tetragonal Cs2CuAuCl6 [No. 139]; MACE-MPA-0 (machine-learned potential); elastic stiffness c44: 3.98 GPa; Poisson's ratio (Voigt–Reuss–Hill average): 0.290; vL (polycrystal): 2.360 km s⁻¹; polycrystalline transverse sound velocity: 1.282 km s⁻¹; ΘD (elastic): 136.3 K
tetragonal La6FeCoSn2 [No. 107]; SevenNet-l3i5 (machine-learned potential) (remark: doubtful); elastic stiffness c44: 10.95 GPa; Poisson's ratio (Voigt–Reuss–Hill average): 0.398; vL (polycrystal): 3.353 km s⁻¹; polycrystalline transverse sound velocity: 1.378 km s⁻¹; ΘD (elastic): 147.6 K
BaSrRh2O6 [P3m1]; SevenNet-l3i5 (machine-learned potential); elastic stiffness c44: 2.34 GPa; Poisson's ratio (Voigt–Reuss–Hill average): 0.397
tetragonal HfTiCu [No. 129]; PET-MAD-S 1.6 (machine-learned potential); elastic stiffness c44: 84.43 GPa; Poisson's ratio (Voigt–Reuss–Hill average): 0.283; vL (polycrystal): 4.454 km s⁻¹; polycrystalline transverse sound velocity: 2.449 km s⁻¹; ΘD (elastic): 317.4 K
hexagonal La3Ag3Si2Ge [No. 189], with the lattice vectors of Gd3Ag3Si2Ge; PET-OMat-S (machine-learned potential); elastic stiffness c44: 68.84 GPa; Poisson's ratio (Voigt–Reuss–Hill average): 0.325; vL (polycrystal): 4.537 km s⁻¹; polycrystalline transverse sound velocity: 2.311 km s⁻¹; ΘD (elastic): 279.1 K
tetragonal LaScOTe2 [No. 129]; MACE-MPA-0 (machine-learned potential); elastic stiffness c44: 20.40 GPa; Poisson's ratio (Voigt–Reuss–Hill average): 0.276; vL (polycrystal): 3.845 km s⁻¹; polycrystalline transverse sound velocity: 2.139 km s⁻¹; ΘD (elastic): 239.5 K
trigonal Tl2Se [No. 164]; optPBE-vdW; elastic stiffness c44: 12.51 GPa; Poisson's ratio (Voigt–Reuss–Hill average): 0.289; vL (polycrystal): 1.841 km s⁻¹; polycrystalline transverse sound velocity: 1.002 km s⁻¹; ΘD (elastic): 101.8 K
tetragonal BeCu2PbS4 [No. 121]; SevenNet-0 (machine-learned potential); elastic stiffness c44: 25.46 GPa; Poisson's ratio (Voigt–Reuss–Hill average): 0.387; vL (polycrystal): 4.469 km s⁻¹; polycrystalline transverse sound velocity: 1.922 km s⁻¹; ΘD (elastic): 240.6 K
cubic CaCu [No. 221]; HSE06; elastic stiffness c44: 16.54 GPa; Poisson's ratio (Voigt–Reuss–Hill average): 0.283; vL (polycrystal): 3.984 km s⁻¹; polycrystalline transverse sound velocity: 2.192 km s⁻¹; ΘD (elastic): 253.7 K
rhombohedral Sc4CdCu2Zn [No. 166]; PET-MAD-S 1.6 (machine-learned potential); elastic stiffness c44: 38.11 GPa; Poisson's ratio (Voigt–Reuss–Hill average): 0.285; vL (polycrystal): 4.990 km s⁻¹; polycrystalline transverse sound velocity: 2.738 km s⁻¹; ΘD (elastic): 343.5 K
rock-salt InSe [Fm-3m], at 1.5 GPa; r2SCAN; elastic stiffness c44: 16.55 GPa; Poisson's ratio (Voigt–Reuss–Hill average): 0.383; vL (polycrystal): 3.643 km s⁻¹; polycrystalline transverse sound velocity: 1.588 km s⁻¹; ΘD (elastic): 183.6 K [experiment: InSe (hexagonal) at ambient pressure: Debye temperature = 190 K]
ScTaCo [P4/nbm]; MACE-MPA-0 (machine-learned potential); elastic stiffness c44: 30.79 GPa; Poisson's ratio (Voigt–Reuss–Hill average): 0.368; vL (polycrystal): 4.334 km s⁻¹; polycrystalline transverse sound velocity: 1.980 km s⁻¹; ΘD (elastic): 260.0 K
rhombohedral Be2Hg3SSe4 [No. 160]; MACE-MPA-0 (machine-learned potential); elastic stiffness c44: 12.91 GPa; Poisson's ratio (Voigt–Reuss–Hill average): 0.391; vL (polycrystal): 3.183 km s⁻¹; polycrystalline transverse sound velocity: 1.349 km s⁻¹; ΘD (elastic): 157.0 K
rhombohedral Sr3Sc4O9 [No. 146]; SevenNet-0+D3(BJ) (machine-learned potential); elastic stiffness c44: 45.75 GPa; Poisson's ratio (Voigt–Reuss–Hill average): 0.300; vL (polycrystal): 6.921 km s⁻¹; polycrystalline transverse sound velocity: 3.697 km s⁻¹; ΘD (elastic): 513.5 K
trigonal ZrTi2Pt3Si3 [No. 156]; PET-OMat-S+D3(BJ) (machine-learned potential); elastic stiffness c44: 64.17 GPa; Poisson's ratio (Voigt–Reuss–Hill average): 0.318; vL (polycrystal): 5.398 km s⁻¹; polycrystalline transverse sound velocity: 2.789 km s⁻¹; ΘD (elastic): 360.0 K
trigonal Sc3Sb2Te [No. 164]; MACE-MPA-0 (machine-learned potential); elastic stiffness c44: 51.80 GPa; Poisson's ratio (Voigt–Reuss–Hill average): 0.241; vL (polycrystal): 4.586 km s⁻¹; polycrystalline transverse sound velocity: 2.680 km s⁻¹; ΘD (elastic): 299.9 K
LaErNi4Ga2 [P-6m2]; PET-OMat-S (machine-learned potential); elastic stiffness c44: 24.85 GPa; Poisson's ratio (Voigt–Reuss–Hill average): 0.316; vL (polycrystal): 4.082 km s⁻¹; polycrystalline transverse sound velocity: 2.117 km s⁻¹; ΘD (elastic): 273.3 K
BaCaO2 [P4/mmm]; rigid-ion Morse (force field); elastic stiffness c44: 25.35 GPa; Poisson's ratio (Voigt–Reuss–Hill average): 0.272; vL (polycrystal): 4.962 km s⁻¹; polycrystalline transverse sound velocity: 2.777 km s⁻¹; ΘD (elastic): 354.7 K
cubic MgTaRu2 [No. 225]; PBEsol; elastic stiffness c44: 99.09 GPa; Poisson's ratio (Voigt–Reuss–Hill average): 0.304; vL (polycrystal): 5.534 km s⁻¹; polycrystalline transverse sound velocity: 2.937 km s⁻¹; ΘD (elastic): 397.6 K
trigonal Fe3CoPdCu [No. 156]; PET-OMat-S (machine-learned potential); elastic stiffness c44: 44.91 GPa; Poisson's ratio (Voigt–Reuss–Hill average): 0.367; vL (polycrystal): 5.076 km s⁻¹; polycrystalline transverse sound velocity: 2.329 km s⁻¹; ΘD (elastic): 337.9 K
tetragonal CdGa2 [No. 139]; PBEsol; elastic stiffness c44: 10.58 GPa; Poisson's ratio (Voigt–Reuss–Hill average): 0.425; vL (polycrystal): 3.103 km s⁻¹; polycrystalline transverse sound velocity: 1.120 km s⁻¹; ΘD (elastic): 141.8 K
tetragonal AgHg2GaS4 [No. 121]; PET-MAD-S 1.6 (machine-learned potential); elastic stiffness c44: 22.96 GPa; Poisson's ratio (Voigt–Reuss–Hill average): 0.370; vL (polycrystal): 3.604 km s⁻¹; polycrystalline transverse sound velocity: 1.635 km s⁻¹; ΘD (elastic): 190.9 K
rhombohedral BiVF6 [No. 148]; SevenNet-l3i5 (machine-learned potential); elastic stiffness c44: 9.79 GPa; Poisson's ratio (Voigt–Reuss–Hill average): -0.012; vL (polycrystal): 2.126 km s⁻¹; polycrystalline transverse sound velocity: 1.512 km s⁻¹; ΘD (elastic): 187.6 K
cubic CrFe3 [No. 223]; r2SCAN (remark: doubtful); elastic stiffness c44: 74.30 GPa; maximum local spin moment: 2.810 μ_B; Poisson's ratio (Voigt–Reuss–Hill average): 0.203; vL (polycrystal): 6.110 km s⁻¹; polycrystalline transverse sound velocity: 3.730 km s⁻¹; ΘD (elastic): 533.4 K